Calculated properties

compound & case & functional & remark & ⁶⁷Zn quadrupole coupling constant (C_Q) [MHz] \\
\hline
amorphous Ga-Zn oxide (Ga:Zn = 1:1) & Zn atom (bonded to 4 O; 3.03 Å from the defect) at an O vacancy with one H 2.2 Å away (charge -1; as H on metal; the missing O was bonded to 1 Ga and 3 Zn; the metals nearest to the vacant site are Ga at 1.5 Å, Zn at 1.7 Å, Zn at 1.8 Å, Zn at 2.0 Å and Ga at 3.3 Å) & LAK on r2SCAN geometries & such values missed their lab check; a learned potential made the glass; metals trap two of the electrons; the sign means little, as η is near 1 & -23.3 \\
amorphous GaZnO_x (Ga/Zn = 1/5) & Zn atom (bonded to 3 O; to 4 O without the defect; 2.02 Å from the defect) at an O vacancy (charge 0; the missing O was bonded to 4 Zn; nearest metals Zn at 1.6 Å, Zn at 1.7 Å, Zn at 1.7 Å, Zn at 2.0 Å and Zn at 3.1 Å) & LAK on r2SCAN geometries & such values missed their lab check; a learned potential made the glass & 38.1 \\
amorphous In-Zn oxide (In:Zn = 1:5) & Zn atom (bonded to 3 O and 1 H; to 4 O without the defect; 2.09 Å from the defect) at an O vacancy holding one H (charge +1; as H on metal; the missing O was bonded to 4 Zn; nearest metals Zn at 1.9 Å, Zn at 2.0 Å, Zn at 2.1 Å, Zn at 2.1 Å and Zn at 3.5 Å) & HSE06 on r2SCAN geometries & such values missed their lab check; a learned potential made the glass; the sign means little, as η is near 1 & -46.1 \\